{"formula": "m-hafnia", "case": "vanadium substituting for hafnium, net magnetization 0 μB (q = +1), 1 μB (q = 0)", "xc": "r2SCAN", "remark": "the host also self-traps holes; such energies were too low in their lab check", "photon energy of vertical emission on hole capture at charge 0, if radiative [eV]": 0.49, "vertical optical ionization energy, hole to the valence band, initial charge state +1 [eV]": 2.29}